Simulation summary

NaLiSr₂F₆ [Fm3̄m, #225] by GW (G₀W₀@r²SCAN) -> computed band gap 11.08 eV